| Crystal | Space group | System | Theory | Remark | Result |
|---|---|---|---|---|---|
| Ba5Bi2O2 | C2/m | - | HSE06 hybrid DFT | - | shortest nearest-neighbor distance 2.493 Å |
| Mo2VTi2 | R-3m | - | r²SCAN+SOC | - | density of states within about 0.4 eV of the Fermi energy 1.158 states/eV per atom |
| TaCuGa2 | P4/mmm | Mo substituting for Ta, 1 in 8 | r²SCAN+SOC | doubtful: it includes the strain energy of another functional's geometry | substitution energy E_sub 0.59 eV |
| Ni5Ti5Ge6 | Pm | neutral Ge antisite on the Ni site (site 2 of 4), 32-atom host supercell | r²SCAN+rVV10 | - | density of states within about 0.4 eV of the Fermi energy 0.563 states/eV per atom |